DFT results

C in Fd3̄m, aluminum at a substitutional site, charge 0, spin 1/2, about C3v symmetry, nucleus: C with 4 C at 1.52 to 1.56 Å, 4.17 Å from the atom with the most spin, mean of 3 alike by DD-PBE0 on HSE06 geometries -> isotropic ¹³C hyperfine coupling constant 0.70 MHz, anisotropic ¹³C HFC A_aniso (A∥ = A_iso + 2A_aniso) 2.03 MHz, site spin magnetisation (Voronoi-cell integration) 0.012 electrons
4H-SiC in P6₃mc, iron interstitial, 4H polytype, charge +1, spin 3/2, about C3v symmetry, nucleus: C with 4 Si at 1.88 to 1.89 Å, 4.99 Å from the atom with the most spin, mean of 3 alike by DD-PBE0 on HSE06 geometries -> isotropic ¹³C hyperfine coupling constant 1.21 MHz, anisotropic ¹³C HFC A_aniso (A∥ = A_iso + 2A_aniso) 0.27 MHz, site spin magnetisation (Voronoi-cell integration) 0.004 electrons